Calculated properties

formula & symmetry & functional & ionization energy [eV] \\
\hline
alpha-quartz-type gallium arsenate(01-12) surface & P3_121 & DFT (r2SCAN) & 8.21 \\